Computed values

AlAs₄Ga₆Sb₃ (R3m) was studied in PET-OMat-S (machine-learned potential), where its G_VRH equals 32.25 GPa, its VRH-averaged elastic modulus E equals 80.17 GPa, its elastic constant C11 equals 99.04 GPa, its elastic constant C12 equals 30.90 GPa, its elastic constant C13 equals 24.75 GPa and its elastic constant C33 equals 109.3 GPa.
CsCl-type nickel monosilicide was studied in MACE-MPA-0 (machine-learned potential), where its G_VRH equals 16.25 GPa, its VRH-averaged elastic modulus E equals 47.23 GPa, its energy relative to the P213 phase equals 175.4 meV per atom and its ν (Hill average) equals 0.453. In the lab, NiSi (Pnma) shows a Young's modulus of 132 GPa (average in polycrystalline thin film).
GeNiPtSi (Pm) was studied in PET-OMat-S (machine-learned potential), where its G_VRH equals 56.70 GPa, its VRH-averaged elastic modulus E equals 151.3 GPa, its ν (Hill average) equals 0.334, its polycrystalline P-wave velocity equals 4.738 km/s, its S-wave velocity of the polycrystalline material equals 2.366 km/s and its Debye temperature from elastic constants equals 323.9 K.
AlPtTa₆ (Pm3̄) was studied in MACE-MPA-0 (machine-learned potential), where its G_VRH equals 93.18 GPa, its VRH-averaged elastic modulus E equals 242.0 GPa, its elastic constant C11 equals 355.3 GPa, its elastic constant C12 equals 122.9 GPa and its elastic constant C44 equals 80.36 GPa.